Task: estimate the HSE06 hybrid DFT result for a Si dangling bond (backed by two Ge and one Si) near the interface of HfO2/SiO2 on Si0.75Ge0.25(001) strained to Si (0.6 Å into the Si0.75Ge0.25 from interface 4, the lower (001) face of Si0.75Ge0.25 against SiO2) (remark: one site in one model; shallow levels aren't counted).
Answer: stable charge state at the VBM of Si$_{0.75}$Ge$_{0.25}$ 0.00 e and stable defect charge state at E$_{F}$ = E$_{C}$ of Si$_{0.75}$Ge$_{0.25}$ -1 e

Task: estimate the TASK result for a Si vacancy near the SiO$_{2}$/Si$_{0.75}$Ge$_{0.25}$(001) interface (Si$_{0.75}$Ge$_{0.25}$ strained to Si) (4.8 Å into the Si0.75Ge0.25 from interface 2, at a site bonded to 1 Ge + 3 Si) (remark: one site in one model; shallow levels aren't counted; a nearby site is lower; a lower state of another sort isn't counted; includes a wider rearrangement of the stack).
Answer: stable charge state at the VBM of Si$_{0.75}$Ge$_{0.25}$ 0.00 e and stable defect charge state at E$_{F}$ = E$_{C}$ of Si$_{0.75}$Ge$_{0.25}$ -2 e